DFT results

[DFT-r2SCAN] diamond cubic Si, neutral point defect Fᵢ, relative to the pure elements, supercell of 32 atoms (remark: doubtful: it includes the strain energy of another functional's geometry): formation energy E_f = -1.48 eV
[r2SCAN+D3(BJ)] W₂Mo₂SSe₇ [Pm], neutral point defect v_Mo (next to 6 Se), relative to the pure elements, supercell of 24 atoms: formation energy E_f = 5.22 eV
[DFT-r2SCAN] TiTaSi₄ [F222], neutral point defect Ti_Ta, relative to the pure elements, supercell of 36 atoms: formation energy E_f = -0.31 eV
[optB86b-vdW] ordered Sb₂Se₁.₅Te₁.₅ [P1̄], neutral point defect v_Te (6-fold site), relative to the pure elements, supercell of 30 atoms (remark: doubtful: it includes the strain energy of another functional's geometry): formation energy E_f = 1.64 eV
[PET-OMat-S (machine-learned potential)] Ba₂TiO₄ [I4/mmm], neutral point defect v_Ba, relative to the pure elements, supercell of 35 atoms: formation energy E_f = 7.21 eV
[DFT-PBEsol] Sb3AsSe3 [R3m], neutral Se-on-Sb antisite, 28-atom cell, from the pure elements: formation energy E_f = 0.40 eV
[DFT-r2SCAN] ScAuGe [P6₃mc], neutral point defect Au_Sc, relative to the pure elements, supercell of 36 atoms: formation energy E_f = 3.20 eV
[DFT-PBE] rutile-type RuO₂, neutral point defect Hᵢ, 24-site supercell, μ_O at the O-rich limit (remark: doubtful: it includes the strain energy of another functional's geometry): formation energy E_f = 0.01 eV
[DFT-r2SCAN] marcasite-type RuAs2 [Pnnm], neutral Ru vacancy, 24-atom cell, Ru-rich: formation energy E_f = 3.34 eV
[AM05] Cd₅S₂Se₂Te [I4̄m2], neutral point defect v_Se, relative to the pure elements, supercell of 30 atoms (remark: doubtful: it includes the strain energy of another functional's geometry): formation energy E_f = 2.50 eV
[RPBE] NaV₃O₈ [P2₁/m], neutral point defect Va_O (site 1 of 8), relative to the pure elements, supercell of 48 atoms (remark: doubtful: it includes the strain energy of another functional's geometry): formation energy E_f = 3.64 eV
[DFT-PBEsol] rock-salt ZrN, neutral point defect v_N, 32-site supercell, μ_Zr at the Zr-rich limit: formation energy E_f = -0.41 eV